r²SCAN + spin-orbit coupling gives V2MnCo3Ga2 [Pn-3m] a spin magnetisation of 0.25 T.